Computed values

Task: estimate the r²SCAN result for CrTi4Ge3 [P-31m].
Answer: bulk modulus 130 GPa

Task: estimate the r²SCAN result for VNb2C3 [C2/m].
Answer: shear modulus 207 GPa and Young's modulus 498 GPa

Task: estimate the evGW0 from r2SCAN result for Hg(C5H3N6)2·2H2O [P21/c].
Answer: least direct gap by evGW0 6.00 eV

Q: What does r²SCAN give for Al7Gd8SbO24(20-3) surface [P-1]?
A: The surface energy is 1.12 J/m2.

Q: What does r2SCAN+rVV10 give for a neutral vacant indium site in TlSe-type InTlTe2 (remark: unsure)?
A: The change of the net moment by a vacancy is 0.00 μB.

Task: estimate the r2SCAN+rVV10, without spin-orbit coupling, over all directions result for ZnTiNb2O8 [P2].
Answer: mean electron mass 3.51 m_e

Q: What does HSE give for PbZn2GeN4 [Pmn21]?
A: The computed least direct gap is 1.11 eV, the computed band gap with spin-orbit coupling is 1.13 eV, the density is 7.56 g/cm³ and the energy above competing phases is 271 meV/atom.

Q: What does r2SCAN+rVV10 give for Sn2CaO3 [Pnma]?
A: The volume is 17.9 Å³/atom.

Q: What does r2SCAN+rVV10 give for CdMg2TeSe2 [P3m1]?
A: The energy of formation is -1.09 eV/atom.

Task: estimate the r2SCAN+rVV10 result for Sn3In2Ba3 [Cmcm].
Answer: density 6.04 g/cm³, energy above competing phases 37 meV/atom, cohesive energy 3.52 eV/atom and states at Fermi level 0.24 per eV per atom

Q: What does r²SCAN give for a dilute Cu solute in Hf2YN3 [P-3m1]?
A: The heat of solution of Cu is 1.84 eV, the heat of solution of Cu at saturation is 1.84 eV, the change of volume by one atom of Cu is -3.5 Å³ and the excess of the heat at saturation over that from the element is 0.00 eV.

Task: estimate the r²SCAN result for Sc4TiCo5 [P4/mmm].
Answer: largest atomic moment 1.25 μB, magnetisation 0.13 T and size of the spin polarisation at Fermi level 36 %

Task: estimate the r²SCAN result for Zn2SiO5 [Imm2].
Answer: shear modulus 32 GPa and Young's modulus 87 GPa

Q: What does r²SCAN give for NbTiN2 [P4/mmm]?
A: The energy of formation is -1.53 eV/atom.

Task: estimate the r2SCAN+U result for M'-TaLuO4 [P2/c].
Answer: density 9.77 g/cm³ and energy above competing phases -64 meV/atom
As measured, TaLuO4 (phase not stated) has a density of 9.75 g/cm³.

Task: estimate the HSE06 with spin-orbit coupling result for Cd3HgS4 [P-43m].
Answer: excess of the least direct gap over the band gap by HSE06 with spin-orbit coupling 0.00 eV and narrowing of HSE06's band gap by spin-orbit coupling 0.02 eV

Q: What does r²SCAN give for PdNiTe [P21/m]?
A: The volume is 16.7 Å³/atom.

Task: estimate the r2SCAN+rVV10 result for M'-type TaGdO4.
Answer: density 8.91 g/cm³, energy above competing phases -69 meV/atom and cohesive energy 7.57 eV/atom

Task: estimate the G₀W₀@r2SCAN (with r2SCAN's spin-orbit coupling added) result for Ba3ZnON2 [P4/mmm].
Answer: computed least direct gap by G0W0 with spin-orbit coupling 1.31 eV and computed excess of the least direct gap over the band gap by G0W0 with spin-orbit coupling 0.00 eV

Q: What does r²SCAN give for Ruddlesden–Popper Ru3Sr4O10 [Cmce]?
A: The energy of formation is -2.18 eV/atom.

Q: What does r2SCAN+U give for Mn11ZnO16 [C222] (remark: the magnetic order is undecided)?
A: The net moment is 0.18 μB/atom.

Task: estimate the an estimate of Ce³⁺'s light (r2SCAN+U ΔSCF and a learned potential's force constants) result for BaLi2Te2 [P-3m1].
Answer: estimated Stokes shift of Ce³⁺ 0.08 eV and estimated width of each of Ce³⁺'s two emission bands at 300 K 110 meV

Q: What does r²SCAN give for Hf3Ge(121) surface [P42/n]?
A: The surface energy is 2.11 J/m2.

Q: What does HSEsol give for Zn16Si17Sb31 [C2] (no spin)?
A: The density is 5.17 g/cm³.